First-principles data

Q: What does r2SCAN+rVV10 give for Mg9(CN2)7(OH)2F2 (P-3m1)?
A: The magnetic moment is 0.0 Bohr magnetons per atom.

Q: What does r2SCAN give for a (20-1)-oriented surface of ZnCu10NiGe4 (P21/m) (ISPIN = 1)?
A: The surface formation energy is 1.0 J m⁻².

Task: estimate the r2SCAN+rVV10 result for GeSe2 (Fd-3m).
Answer: magnetic moment 0.0 Bohr magnetons per atom

Task: estimate the r2SCAN result for Mg2Zr3Zn2 (I4/mmm).
Answer: crystallographic density D_x 5.39 g/cm³, E_compound − E_competing phases 27 meV/atom, energy of cohesion 3.51 eV atom⁻¹ and D(E_F) 0.55 per eV per atom

Q: What does r2SCAN give for the (001) surface of MnP-type NiSi (Pnma) (no spin)?
A: The surface formation energy is 1.9 J m⁻².

Q: What does r2SCAN+rVV10 give for AlMg7BiTe7 (R3m)?
A: The ΔE_f is -0.8 eV atom⁻¹.

Q: What does the study of doping limits (r2SCAN, against HSE06's band edges) give for AgRbTe (Pmma)?
A: The p-type doping limit relative to the valence band maximum is 0.18 eV, the E_C − E_F at the n-type doping limit is 0.55 eV and the lower of the n-type and p-type doping limits is 0.18 eV.

Task: estimate the r2SCAN+rVV10 result for Bi6Rh (R-3m).
Answer: elastic shear modulus 15 GPa and Young's modulus 39 GPa